Formula; Space group; System; Theory; Remark; Enthalpy of formation [eV atom⁻¹]
TlYbSSe; R3m; -; PW91; doubtful: it includes the strain energy of another functional's geometry; -1.16
NiRu; P4/mmm; -; SevenNet-0 (machine-learned potential); -; 0.14
Ni3RuSi8; Cmmm; -; r2SCAN; -; -0.37
PbHg3SeTe3; P4/mmm; -; PBEsol+D3(BJ); doubtful: it includes the strain energy of another functional's geometry; -0.12
Hg4SnSeTe4; R3m; -; LDA; -; -0.15
CuAgS; Cmcm; -; LDA; -; -0.14
ZrSi3C2Ge2; P3m1; -; LDA; doubtful: it includes the strain energy of another functional's geometry; 0.08
Zr3TiZnAl3; Pm; -; PBEsol; doubtful: it includes the strain energy of another functional's geometry; -0.38
Pd3Au2InSn2; Pmm2; -; SevenNet-0 (machine-learned potential); -; -0.32
cubic HfPbO3; Pm-3m; starting from the Pm-3m structure; PBEsol; -; -2.60
Al3GaIn2Sb3As3; Cm; -; SevenNet-l3i5 (machine-learned potential); -; -0.23
Ga3AlB2N6; P-6m2; -; LDA; doubtful: it includes the strain energy of another functional's geometry; -0.04
Sc2YLaO6; P-3m1; -; PBEsol; doubtful: it includes the strain energy of another functional's geometry; -3.57
Al2CoLi; Fm-3m; -; PBE; -; -0.38
ReWS2Se2; P3m1; -; LDA; doubtful: it includes the strain energy of another functional's geometry; -0.57
NiPtIr2Si4; Pm; -; optB88-vdW; doubtful: it includes the strain energy of another functional's geometry; -0.57